DFT results

| crystal | case | method | remark | Et − Ev (+2/+1), a-InGaZnO4 [eV] | Et − Ev (+1/-2), a-InGaZnO4 [eV] |
|---|---|---|---|---|---|
| Zn_Si near the a-SiO2/a-InGaZnO4 interface | within a-SiO2, 1.0 Å beyond interface 1, first shell of 4 O | HISS | one site in one model; includes a wider rearrangement of the stack; involves a charge at which the stack's own anions bond to each other; not converged with the cell's size; the same calculation in HSE06 missed its lab check | 1.48 | 2.07 |